Simulation summary

Within transition-state theory on r2SCAN+rVV10, the reaction GeCl4 → GeCl3* + Cl* on non-crystalline HfO$_{2}$ with 6.7 surface OH groups per square nanometer (1.19 nm² periodic slab, gas held at 10 Pa) (remark: this method missed its lab check on sticking probabilities; a higher saddle may lie on the way; a lower path may exist; one patch of a glass that a learned potential made; the product can fall back, so it assumes a further step that takes 1 s; with estimated vibrations) is found to have a log10 of the net rate per site in s⁻¹, ignoring competing reactions (150 °C) of 2.1, a log10 of the net rate per site in s⁻¹, ignoring competing reactions (250 °C) of 0.0, a log10 of the net rate per site in s⁻¹, ignoring competing reactions (350 °C) of -2.2 and a log10 of the net rate per site in s⁻¹, ignoring competing reactions (450 °C) of -3.9.

Within transition-state theory on r2SCAN+rVV10, the reaction O-H* + Mo(MeCp)(CO)2(NO) → O-Mo(CO)2(NO)* + MeCpH (Mo(MeCp)(CO)2(NO) = dicarbonyl(methylcyclopentadienyl)(nitrosyl)molybdenum) at a full inhibitor layer of (dimethylamino)trimethylsilane (bound by SiMe3(NMe2) + H* → SiC3H9* + C2H7N; 2.8 per nm²) on non-crystalline SiO$_{2}$ with 4.1 surface OH groups per square nanometer (1.45 nm² periodic slab, gas held at 10 Pa) (remark: not checked against measurements; a higher saddle may lie on the way; a structure isn't fully relaxed; from a constrained structure, not a true saddle; one patch of a glass that a learned potential made; the slab has a lower form; with estimated vibrations) is found to have a log10 of the prefactor of the reaction from the adsorbed state in s⁻¹ (250 °C) of 12.8 and a log10 of the rate constant of the reaction from the adsorbed state in s⁻¹ (250 °C) of -21.4.

Mo(CO)6 adsorbed on a full inhibitor layer of acetic acid (bound by AcOH → C2H3O2* + ½ H2; 5.6 per nm²) on pristine (100) surface of TiN (1.78 nm² supercell) was studied in transition-state theory on optB88-vdW//r2SCAN+rVV10 (remark: not checked against measurements; with estimated vibrations), where its Arrhenius activation energy of molecular desorption (250 °C) equals 0.50 eV, its log10 of the rate constant of molecular desorption in s⁻¹ (150 °C) equals 10.4, its log10 of the rate constant of molecular desorption in s⁻¹ (250 °C) equals 11.6 and its log10 of the rate constant of molecular desorption in s⁻¹ (350 °C) equals 12.3.